Calculated properties

r2SCAN+rVV10 predicts that a tellurium atom occupying a chlorine lattice site (TeCl) (site 2 of 2) in nickel chloride (P63mc) (site fraction 1/16) has a lattice constant a of 3.462 Å, a c lattice constant of 11.73 Å, an average bond length at the dopant site (3 nearest neighbors) of 2.581 Å and a ΔV/V (per-atom volumes) of 3.291 %.
GGA-PBEsol predicts that the Ta3Cr (110) surface (P4/mmm) (t_film = 4.5 Å) has a surface energy σ of 2.75 J/m2.
r2SCAN+SOC predicts that Sn7Ge2Si5 (R3m) has a D(E) averaged from about 0.4 eV below to about 0.4 eV above EF of 0.076 states/eV per atom.
AM05 gives a zinc atom occupying an aluminum lattice site (ZnAl) in WAl12 (Im-3) (site fraction 1/24) a D(E) averaged from about 0.4 eV below to about 0.4 eV above EF of 0.384 states/eV per atom.
HSE gives a (100) film of CuFeSb (about 8 Å thick, with Mn for the outermost Cu) a theoretical bandgap of 0.00 eV.
r²SCAN predicts that neutral zirconium on the platinum site (ZrPt) in ZrCoPt2 (I4/mmm) (36-site supercell, all Δμ = 0 relative to the elemental phases) has a formation energy of 1.59 eV.
r2SCAN+D4 gives Se substituting for I (site 2 of 2) in Na5BrI4 (I4/mmm) (1 in 12) a total magnetic moment per cell of 1 Bohr magnetons and a maximum local spin moment of 0.702 Bohr magnetons.
DFT-LDA gives a sheet of Mo2S3Te (C2/m) (1 layer) (remark: doubtful) an E_vac − E_VBM of 5.18 eV.
r2SCAN+SOC predicts that the LaIrRhSb2 (100) surface (P4/nmm) (t_film = 4.6 Å) (remark: doubtful: it includes the strain energy of another functional's geometry) has a surface energy σ of 0.74 J/m2.
GAM gives a zinc atom occupying a palladium lattice site (ZnPd) (site 3 of 3) in Co4Pd3Ni3 (P3m1) (doped with 16.7% zinc) a D(E) averaged from about 0.4 eV below to about 0.4 eV above EF of 1.112 states/eV per atom, a near-EF spin polarization of -71.80 %, a total magnetic moment per cell of 20.24 Bohr magnetons and a maximum local spin moment of 1.987 Bohr magnetons.
HISS+SOC predicts that Re2WNi12 (I4/m) (remark: doubtful: it includes the strain energy of another functional's geometry) has an E_mix (ref. ReNi4 and WNi4, both I4/m) of -1.422 meV per atom.
r2SCAN+D3(BJ) gives a neutral Cl interstitial in LiZnCl3 (C2/m) (30-atom cell) (remark: doubtful: the result may have an error that comes from the set-up or the analysis) a maximum displacement of a host atom from its unrelaxed position of 2.237 Å.
HSE06+D3(BJ) predicts that a neutral sulfur vacancy (VS) in AgAuS (P21/m) (36 atoms/cell) has a theoretical largest spacing between adjacent energy levels near the Fermi level of 1.460 eV and a theoretical energy separation between the highest filled and lowest empty states of 1.460 eV.
HSE predicts that Sn substituting for Ti in TiMnTe4 (P-3m1) (1 in 4) has a maximum local spin moment of 4.050 Bohr magnetons.
DFT-LDA gives a neutral Zn interstitial in Ba2MgAg3Zn4 (P-4m2) (30-atom cell, from the pure elements) (remark: doubtful: it includes the strain energy of another functional's geometry) a formation energy of 0.13 eV.
r2SCAN+SOC gives Hf4PtPd (P4/mmm) a D(E) averaged from about 0.4 eV below to about 0.4 eV above EF of 0.578 states/eV per atom.
SevenNet-l3i5 (machine-learned potential) gives HfTi2AlN (Cmcm) a bulk modulus B of 128 GPa.
GGA-PBEsol predicts that Cd substituting for V in BaV2P4O14 (P-1) (1 in 4) has a lattice constant a of 6.195 Å, a b of 6.318 Å, a c lattice constant of 7.959 Å, an average bond length at the dopant site (6 nearest neighbors) of 2.224 Å and a ΔV/V (per-atom volumes) of 2.499 %.
r²SCAN predicts that a neutral magnesium vacancy (VMg) in MgZn2O3 (Pmn21) (48 atoms/cell) has a mean outward displacement of first-shell atoms from the defect site of 0.242 Å and a maximum displacement of a host atom from its unrelaxed position of 0.278 Å.
AM05 gives a germanium atom occupying an arsenic lattice site (GeAs) in La2Ir4AsP3 (P-4m2) (site fraction 1/4) (remark: doubtful: it includes the strain energy of another functional's geometry) an energy of substitution of 0.04 eV.
HSE gives a nanosheet of Pt2STe3 a lattice constant a of 3.853 Å, a b of 13.26 Å and a distance between the outermost atomic planes of 3.470 Å.
HSE06@PBE predicts that the MgZn2S3 (100) surface (I-4m2) (t_film = 7.7 Å) has an E_vac − E_VBM of 7.04 eV.
vdW-DF2 gives the (101) surface of Zr2Co2Cu (P4/mbm) (12.2 Å film) a WF of 3.89 eV.
GGA-PBEsol gives a neutral interstitial carbon atom (C_i) in PtPd3 (I4/mmm) (32 atoms/cell) a D(E) averaged from about 0.4 eV below to about 0.4 eV above EF of 1.478 states/eV per atom.